Computed values

PET-OMat-S (machine-learned potential) predicts that MgZn2S2Se [Imm2] has a mean atomic volume of 22.3 Å³/atom.
r2SCAN+SOC predicts that Y2HfAs3 [P-3m1] has a mean atomic volume of 22.7 Å³/atom.
DFT (r2SCAN) gives pyrite-type ZnO2 (-0.5% biaxial strain parallel to (110)) a mean atomic volume of 9.6 Å³/atom.
DFT (LDA) gives Hf4C3N [Cmmm] a mean atomic volume of 11.8 Å³/atom.
PET-OMat-S (machine-learned potential) predicts that CoNi2Cd3 [P4/mmm] has a mean atomic volume of 15.2 Å³/atom.
HISS+SOC gives Cu2CdPbS2Se2 [Fmm2] a mean atomic volume of 23.4 Å³/atom.
hybrid DFT (HSE06) gives Mg3TiPd4 [P4/mmm] a mean atomic volume of 16.0 Å³/atom.
DFT (LDA) predicts that Ga2Al3O8 [C2/m] has a mean atomic volume of 9.5 Å³/atom.